First-principles data

B2GaIn2NP4 [Imm2]
functional: PET-MAD-S 1.6 (machine-learned potential)
wavenumber of the lowest-lying optical phonon at the Brillouin zone centre (negative if imaginary): 56.95 cm^-1

monoclinic ClKO3 [P21/m]
functional: PBEsol
remark: doubtful
wavenumber of the lowest-lying optical phonon at the Brillouin zone centre (negative if imaginary): 53.28 cm^-1

Cd3MnPt4 [Pmmm]
functional: PBEsol
wavenumber of the lowest-lying optical phonon at the Brillouin zone centre (negative if imaginary): 62.09 cm^-1

Mo15Sn2Se19 [R-3c]
functional: PET-MAD-S 1.6 (machine-learned potential)
wavenumber of the lowest-lying optical phonon at the Brillouin zone centre (negative if imaginary): -51.45 cm^-1